Q: What does DFT (r2SCAN) give for rhombohedral Sn3Ge2SiN8 in R3m, No. 160 (under uniaxial strain of +0.5% in the [1-100] direction)?
A: The hole conductivity effective mass (directional harmonic mean) is 0.661 m_0, the strain energy is 0.284 meV/atom and the longitudinal stress in uniaxial tension (+) or compression (−) is 1.885 GPa.

Q: What does DFT (r2SCAN) give for orthorhombic KAgO2 in Pmmm, No. 47?
A: The hole conductivity effective mass (directional harmonic mean) is 1.702 m_0.

Q: What does PBEsol+D3 give for monoclinic C6H6BrN in P21/m, No. 11 (at p = 1.5 GPa) (remark: doubtful)?
A: The hole conductivity effective mass (directional harmonic mean) is 3.687 m_0.

Q: What does TASK give for Mg2CdZnS4 in P3m1 (-1.2% biaxial strain in the (0001) plane)?
A: The hole conductivity effective mass (directional harmonic mean) is 0.754 m_0.

Task: estimate the DFT-LDA result for monoclinic Li2Ge2Se3 in C2/m, No. 12.
Answer: hole conductivity effective mass (directional harmonic mean) 0.671 m_0

Q: What does mBJ give for MgB2SiN4 in I-42m (remark: doubtful)?
A: The hole conductivity effective mass (directional harmonic mean) is 1.859 m_0.

Q: What does rev-vdW-DF2 give for monoclinic Ga4Te2SeS in Pm, No. 6 (under uniaxial strain of -1% in the [010] direction) (remark: doubtful: the gap is so narrow that the bands may be inverted)?
A: The hole conductivity effective mass (directional harmonic mean) is 0.177 m_0.

Q: What does HLE17 give for Cd3GeS3Te in Amm2?
A: The hole conductivity effective mass (directional harmonic mean) is 0.885 m_0.

Task: estimate the mTASK result for cotunnite (PbCl2) in Pnma, No. 62 (shear strain of +0.75% between the [010] and [100] directions).
Answer: hole conductivity effective mass (directional harmonic mean) 2.179 m_0

Q: What does DFT (PBEsol) give for a sheet of ZnI2?
A: The hole conductivity effective mass (directional harmonic mean) is 0.426 m_0.

Task: estimate the TASK result for Ca2HfO4 in I4/mmm.
Answer: hole conductivity effective mass (directional harmonic mean) 1.439 m_0

Q: What does DFT (r2SCAN) give for tetragonal Ca2GaO3Br in P4/nmm, No. 129 (at p = 9 GPa)?
A: The hole conductivity effective mass (directional harmonic mean) is 1.347 m_0.

Task: estimate the DFT (PBEsol) result for rhombohedral CaZrO3 in R-3c, No. 167.
Answer: hole conductivity effective mass (directional harmonic mean) 0.740 m_0

Q: What does DFT (PBEsol) give for monoclinic Rb2AlGaS4 in C2, No. 5 (remark: doubtful: the cell may not be fully relaxed)?
A: The hole conductivity effective mass (directional harmonic mean) is 2.033 m_0.

Q: What does mTASK give for triclinic C2H2BClF3N in P-1, No. 2 (at p = 1.5 GPa) (remark: doubtful)?
A: The hole conductivity effective mass (directional harmonic mean) is 5.849 m_0.

Q: What does DFT (r2SCAN) give for triclinic Sr2BiSbO2S3 in P-1, No. 2 (80% unlike-species pairs, P-1 ordering)?
A: The hole conductivity effective mass (directional harmonic mean) is 0.531 m_0 and the ΔE vs. Cm order is -0.076 meV/atom.